First-principles data

baddeleyite-type hafnium dioxide, bromine-on-oxygen substitution, on the O site with 3 Hf neighbours at a mean 2.08 Å, net spin 0 μB at charge +5 and 1 μB at charge +4 / DD-r²SCAN (remark: it has rearranged away from the named sites; a lower electronic state was found; one charge is never the lowest (negative U); an unsure charge correction; such values missed their lab check) / relaxation energy in charge state +5, from the equilibrium geometry of charge state +4: 1.96 eV / mean number of phonons emitted (Huang–Rhys factor) on relaxing in charge state +5 from the charge +4 geometry: 32 / effective mode energy in charge state +5, one-dimensional +5/+4 configuration coordinate: 59 meV / relaxation energy in charge state +4, from the equilibrium geometry of charge state +5: 2.26 eV / mean number of phonons emitted (Huang–Rhys factor) on relaxing in charge state +4 from the charge +5 geometry: 70 / effective mode energy in charge state +4, one-dimensional +5/+4 configuration coordinate: 30 meV